Crystal & Space group & System & Functional & Remark & Result \\
\hline
Si & Fd-3m, cubic & W_Si at a 60-degree perfect dislocation, Burgers vector 1/2⟨110⟩, line along ⟨110⟩, glide plane (111), core structure: glide set, with a 5/7 ring and its core atoms paired along the line, one defect per 15.4 Å of line & r²SCAN & - & shortest bond length of W at the dislocation core in the 0 charge state 2.42 Å; Löwdin atomic charge of W at the dislocation core (defect charge state 0) 0.22 e; distance from the dislocation core center to the most stable site, q = 0 1.7 Å; ΔV/V (Voronoi) of its most favorable site in the clean core (q = 0) 2.6 % \\
single interstitial W atom in a-HfO2 & - & charge +5, mean over cells' lowest sites & r²SCAN & this method missed its lab check; a learned potential made the glass & distance between W and the closest atom 1.83 Å \\